Simulation summary

HfTiSi2 (space group Pmc21), +1.5% biaxial strain in the (001) plane by DFT-LDA -> average DOS within approximately ±0.4 eV of the Fermi level 0.355 states/eV per atom, strain energy 6.193 meV per atom, mean biaxial stress (tension positive) 4.316 GPa
monoclinic C6Ta5W (space group C2/m) by optB88-vdW -> average DOS within approximately ±0.4 eV of the Fermi level 0.353 states/eV per atom